Computed values

crystal  space group  functional  enthalpy of formation [eV per atom]
ZnBeS2  P-4m2  DFT (r2SCAN)  -1.07
Au1 In1 Sn1  P-1  DFT (r2SCAN)  -0.12
Ga1 Ir1 Sc2  Fm-3m  DFT (r2SCAN)  -0.86
Ca3Ga2Al3  P63/mmc  DFT (r2SCAN)  -0.45